hybrid DFT (HSE06) run on AlGa3S6 (Cm) (remark: doubtful: it includes the strain energy of another functional's geometry) finished: energy of mixing from Ga2S3 and Al2S3 in the I41md structure = 1.184 meV/atom